First-principles data

formula & system & theory & remark & result \\
\hline
an isolated pair of neutral Na and Mg atoms & lowest electronic state found, head-on collision, by centre-of-mass energy & scalar-relativistic Hartree-Fock & not checked against measurements & minimum approach distance at an energy of 1 eV 2.421 Å; minimum approach distance at an energy of 3 eV 1.944 Å; minimum approach distance at an energy of 10 eV 1.371 Å; minimum approach distance at an energy of 30 eV 1.049 Å; minimum approach distance at an energy of 100 eV 0.791 Å; minimum approach distance at an energy of 300 eV 0.542 Å \\
nickel–lutetium neutral-atom pair in isolation & lowest electronic state found, head-on collision, by centre-of-mass energy & scalar-relativistic MP2 & not checked against measurements & minimum approach distance at an energy of 300 eV 0.841 Å \\
copper–rhodium neutral-atom pair in isolation & lowest electronic state found, head-on collision, by centre-of-mass energy & scalar-relativistic r2SCAN & not checked against measurements & minimum approach distance at an energy of 1 eV 1.760 Å; minimum approach distance at an energy of 3 eV 1.673 Å; minimum approach distance at an energy of 10 eV 1.499 Å; minimum approach distance at an energy of 30 eV 1.292 Å; minimum approach distance at an energy of 100 eV 1.047 Å; minimum approach distance at an energy of 300 eV 0.822 Å \\
an isolated pair of neutral He and La atoms & lowest electronic state found, head-on collision, by centre-of-mass energy & scalar-relativistic CCSD(T) & not checked against measurements & minimum approach distance at an energy of 1000 eV 0.2954 Å; minimum approach distance at an energy of 3000 eV 0.1727 Å \\